Formula; Space group; Case; Functional; Remark; Result
wurtzite GaN; P63mc; Li on Ga's site next to interstitial Li, charge +1, spin 1, about Cs symmetry, nucleus: N with 3 Ga at 1.94 to 1.98 Å and 1 Li at 1.96 Å, with the most spin, mean of 2 alike; r2SCAN on HSE06 geometries; in a test radical the isotropic part was over 25% off the all-electron value; "¹⁴N isotropic hyperfine coupling constant 21.3 MHz; ¹⁴N anisotropic hyperfine constant b (A∥ = a + 2b) 15.5 MHz"
zinc-blende ZnS; F-43m; H on S's site, with the pure elements as reservoirs; rev-vdW-DF2 with HSE06 band edges; not checked against measurements; "formation energy ΔEf with the Fermi level at the center of the bandgap 3.16 eV; equilibrium charge state for a mid-gap Fermi level 1 e"
amorphous In-Ga-Zn oxide (In:Ga:Zn = 1:4:1); -; Ga atom (bonded to 5 O at 1.87 to 2.06 Å), defect-free, quenched sample 5; HSE06 on r2SCAN geometries; "such values missed their lab check; a learned potential made the glass"; NQCC C_Q for Ga-71 20.9 MHz
freestanding (011)-oriented antipolar Pbca Hf0.5Zr0.5O2 thin film with a thickness of 8 cation layers; -; 6 H2O adsorbed on each side of the slab per 73 Å² cell, Hf and Zr on alternating planes, indexed to a 10.0 × 5.2 × 5.1 Å bulk cell; r2SCAN+rVV10; "not checked against measurements; some molecules are loosely bound and turn easily; sensitive to the arrangement of H"; "effective co-ordination number of cation layer 1, counting inwards from the face whose vacuum level is higher 6.3; effective co-ordination number of cation layer 2, counting inwards from the face whose vacuum level is higher 6.8; effective co-ordination number of cation layer 3, counting inwards from the face whose vacuum level is higher 6.8; effective co-ordination number of cation layer 4, counting inwards from the face whose vacuum level is higher 6.9; effective co-ordination number of cation layer 5, counting inwards from the face whose vacuum level is higher 6.9; effective co-ordination number of cation layer 6, counting inwards from the face whose vacuum level is higher 6.8"
monoclinic HfO2; P21/c; interstitial H next to interstitial O, net spin 0 μB at charge +1 and 1 μB at charge 0, in a metastable form at charge 0; HISS; "a lower electronic state was found; one charge is never the lowest (negative U); such values missed their lab check"; "E(q = +1, Req of q = 0) − E(q = +1, Req of q = +1) 3.25 eV; Huang-Rhys parameter for charge state +1, from the relaxed geometry of charge state 0 63; effective vibrational energy ħΩ of the charge +1 state along the +1/0 configuration coordinate 50 meV; effective vibrational energy ħΩ of the charge 0 state along the +1/0 configuration coordinate 34 meV"
amorphous Ga-Zn oxide (Ga:Zn = 1:2); -; "O atom (of a hydroxyl; neighbours Ga at 1.90 Å (which has 4 O), Zn at 2.04 Å (4 O), Zn at 2.26 Å (5 O); H at 1.011 Å; 1.01 Å from the defect) at interstitial H (charge +1; as a hydroxyl; nearest metals Zn at 2.3 Å, Zn at 2.5 Å, Ga at 2.6 Å, Zn at 2.8 Å and Zn at 2.9 Å), 1 eV broadening, energy scale calibrated to ZnO's measured peak"; r2SCAN with a full core hole; "not checked against measurements; a learned potential made the glass"; "σ_peak (O K-edge absorption, 1st of 2 peaks) 0.84 Mb; O K-edge absorption cross section at the 2nd of 2 peaks 1.06 Mb"
Cp adsorbed on Pt(111); -; -; rev-vdW-DF2; this method missed its lab check; formation energy w.r.t. CH4(g) + H2(g) 3.92 eV
4H-SiC; -; Sc substituting for Si paired with Cl substituting for C, 4H polytype, q = +1, S = 1/2, kk configuration on C and Si sites, near-Cs symmetry; PBEsol on HSE06 geometries; -; "total carbon spin population 0.27 electrons; total chlorine spin population 0.02 electrons; total scandium spin population 0.00 electrons; total silicon spin population 0.70 electrons"
bare a-Al2O3; -; "C atom (bonded to H and 2 C; C-C 1.38 to 1.39 Å; one of 2 alike) of intact adsorbed pyridine, areal coverage of 0.90 per square nanometer"; PBEsol ΔSCF on r2SCAN+rVV10 geometries; "one small patch, and a learned potential made the glass; a bond of the surface opens; less sure, as electrons probably drifted into a level that the hole pulls down"; C 1s binding energy (referenced to the vacuum level of the adsorbate-free surface, calibrated to one measured line) 291.98 eV
amorphous indium gallium zinc oxide with an atomic ratio of In:Ga:Zn = 2:3:1; -; "H atom (neighbours Ga at 1.51 Å (which has 3 O); nearest O at 2.34 and 2.48 Å) at an O vacancy holding one H (charge -1; as H on metal; the missing O was bonded to 2 In and 2 Ga; nearest metals In at 1.6 Å, In at 2.1 Å, Ga at 2.2 Å, Ga at 2.3 Å and Zn at 3.4 Å)"; LAK on r2SCAN geometries; "such values missed their lab check, which had only other elements; a learned potential made the glass; metals trap two of the electrons, and in HSE06 such forms are almost never as stable as charge +1"; "C_Q(²H) 0.092 MHz; asymmetry parameter of the nuclear quadrupole interaction 0.03"
amorphous In-Ga-Zn oxide (In:Ga:Zn = 10:1:1); -; "Ga atom (neighbours O at 1.84, 1.85, 1.90 and 1.91 Å; nearest metal In at 2.96 Å), defect-free, quenched sample 7"; HSE06 ΔSCF on r2SCAN geometries; "not checked against measurements; a learned potential made the glass"; Ga 2p core-level binding energy shift relative to the Ga average in the defect-free film 0.14 eV
low-cristobalite SiO2(101) (single-silanol coverage: 4.9 nm⁻²); -; band of the symmetric C-H stretch of CH3 bonded to N (4 modes per cell) at the reacting site after the step O-SiMe3* + ZrCp(NMe2)3 → O-Zr(C5H5)(NMe2)2* + SiMe3(NMe2) (earlier: SiMe3(NMe2) binds at O-H and loses NMe2 as HNMe2), slab model with a cell area of 1.6 nm²; r2SCAN+rVV10; "such values missed their lab check in r2SCAN+rVV10; the product may have lower forms"; "mean harmonic wavenumber weighted by IR intensity 2951 cm⁻¹; anharmonic wavenumber estimated from a Morse potential 2816 cm⁻¹; harmonic wavenumber with deuterium substituted for hydrogen 2120 cm⁻¹"
MoCo2B4; No. 71; -; r2SCAN + Boltzmann transport; this method missed its lab check; "electron-phonon resistivity at 295 K along [100] 10.8 micro-ohm cm; phonon-limited electrical resistivity along b at 295 K 8.83 micro-ohm cm; phonon-limited electrical resistivity along c at 295 K 14.7 micro-ohm cm; phonon-limited electrical resistivity at 295 K, averaged over directions 11.0 micro-ohm cm"
Al(CH3)3 adsorbed on Mo(110) precovered with 8.0 Cl per nm²; -; 1.12 nm² cell; RPBE//rev-vdW-DF2; "a rough estimate, and no saddle; the path's top lies elsewhere"; ΔE_pen of the molecule through the layer, relative to the free gas-phase molecule 1.98 eV
zircon-type HfSiO4; -; Cu substituting for Hf, charge -2, spin 1/2, about C2v symmetry, nucleus: Hf with 8 O at 2.01 to 2.30 Å, 3.57 Å from the atom with the most spin, mean of 2 alike; r2SCAN on HSE06 geometries; -; spin density integrated over the atom's Voronoi cell -0.001 electrons
sphalerite-type Al0.67Sc0.33N with P on 2.08% of the anion positions; -; fully relaxed, single Al32Sc16PN47 SQS; r2SCAN; not checked against measurements; a 4.559 Å